Computed values

tungsten disilicide (WSi₂) in I4/mmm, tetragonal, Al_W by r2SCAN + defect scattering theory (remark: not checked against measurements; only the initial slope, as a whole at.% may add far less; may not be converged with the cell's size; spin-orbit coupling would change it) → isotropic average of the dilute-limit defect resistivity per at.% 133 μΩ cm per at.%, dρ_0,a/dc (c → 0) 170 μΩ cm per at.%, out-of-plane (c-axis) residual resistivity per at.%, dilute limit 58.3 μΩ cm per at.%
amorphous-phase In₂O₃, O atom (neighbours In at 2.06 Å (which has 5 O), In at 2.09 Å (5 O), In at 2.13 Å (6 O); 2.43 Å from the defect) at an O vacancy (charge +1; the missing O was bonded to 4 In; nearest metals In at 1.9 Å, In at 2.2 Å, In at 2.3 Å, In at 2.6 Å and In at 3.6 Å) by HSE06 on r2SCAN geometries (remark: a learned potential made the glass; it may ionize in a larger cell; this form is never the stable one in HSE06) → local s spin magnetization inside the PAW sphere 0.005 electrons, atomic p spin population (PAW sphere) 0.025 electrons